crystal & symmetry & case & theory & remark & result \\
\hline
Ni8In & I4/mmm & (110) surface, 10.7 Å film & DFT-LDA & - & net spin moment 0.37 μB/atom \\
Ti$_{2}$Pd$_{5}$ & P$\bar{1}$ & Zr substituting for Ti (Zr$_\text{Ti}$), sublattice concentration 1/8 & r2SCAN meta-GGA & - & unit cell dimension a 4.716 Å; lattice parameter b 6.741 Å; length of lattice vector c 7.237 Å; mean dopant–neighbour distance over the 12 closest atoms 2.839 Å; volume change per atom 1.407 % \\
YAgSnTe$_{3}$ & P2$_{1}$/m & (110)-oriented surface, film thickness 7.6 Å & HSE06 hybrid DFT & - & ionization potential 5.30 eV \\
cementite-type Cr$_{3}$C & - & (001)-oriented surface, film thickness 11.2 Å & MACE-MPA-0 (machine-learned potential) & - & surface formation energy 3.28 J/m² \\
CsZnAs & P-6m2 & (11-20) surface, 10.6 Å film & HSE06 hybrid DFT & - & conduction band minimum below the vacuum level 1.97 eV \\
Li2ScSbS4 & P2/m & - & BLYP & doubtful & hole effective mass (harmonic mean over directions) 0.358 mₑ \\
Co$_{3}$Ag$_{2}$Al & C2/m & (100)-oriented surface, film thickness 8.1 Å & WC & - & electronic DOS in a window of about ±0.2 eV centered on the Fermi energy 1.011 states/eV per atom; near-E$_{F}$ spin polarization -64.23 %; largest local magnetic moment (spin contribution) 1.686 μB \\
LaCoPO & P4/nmm & (100)-oriented surface, film thickness 9.7 Å & MS0 & doubtful: it includes the strain energy of another functional's geometry & surface formation energy 1.02 J/m² \\